{"formula": "K4Ag2AsP", "sg": "C2/m", "case": "2 + 2 superlattice", "xc": "r2SCAN meta-GGA", "average distance from As to its 2 nearest neighbors [angstrom]": 2.538, "average distance from P to its 2 nearest neighbors [angstrom]": 2.445}